Q: What does r2SCAN give for BaMgAsF (P4/nmm) (remark: without LO-TO splitting)?
A: The highest optical phonon frequency at Γ is 321 cm^-1.

Q: What does PET-MAD-S 1.6 (machine-learned potential) give for AgCu2I4 (P-42m) (-1.2% biaxial strain in the (001) plane) (remark: without LO-TO splitting)?
A: The highest optical phonon frequency at Γ is 163 cm^-1.

Q: What does r2SCAN give for ordered CaZn0.5Cd1.5GaAl (C2) (shear strain of +0.75% between the [001] and [010] directions) (remark: without LO-TO splitting)?
A: The highest optical phonon frequency at Γ is 264 cm^-1.

Q: What does PBEsol give for ordered BaMg0.5Cd0.5ZnSe3 (C2/m) (remark: without LO-TO splitting)?
A: The highest optical phonon frequency at Γ is 245 cm^-1.

Q: What does PBEsol give for Sr2PtZn (Amm2) (remark: without LO-TO splitting)?
A: The highest optical phonon frequency at Γ is 180 cm^-1.

Q: What does HSE06 give for BeIn2SnAs2P2 (C2) (remark: without LO-TO splitting)?
A: The highest optical phonon frequency at Γ is 530 cm^-1.

Q: What does optPBE-vdW give for SrMg2H6 (P-31m) (-1.5% equibiaxial strain in (11-20)) (remark: without LO-TO splitting)?
A: The highest optical phonon frequency at Γ is 1356 cm^-1.

Task: estimate the r2SCAN result for MgMoN2 (P63/mmc) (+1.6% uniaxial strain along [11-20]) (remark: without LO-TO splitting).
Answer: highest optical phonon frequency at Γ 788 cm^-1